Calculated properties

## Ga4Pd6Sr (P-6m2)
r2SCAN meta-GGA results
formation energy: -0.74 eV per atom

## NbKO2F2 (P2_1/m)
r2SCAN meta-GGA results
volume: 15.7 Å³ per atom

## C15H10MnO7 (C2/c)
r2SCAN+rVV10 results
mean Bader charge (Mn): 1.62 e
mean Bader charge (H): 0.32 e
mean Bader charge (C): 0.27 e
mean Bader charge (O): -1.27 e

## Sn3Pd2Sr3 (Cmcm)
r2SCAN meta-GGA results
field gradient Vzz (Pd): 5.59 ×10²¹ V/m²
field gradient's asymmetry (Pd): 0.29
quadrupole coupling size (Pd): 89.3 MHz
highest NQR line (Pd): 26.3 MHz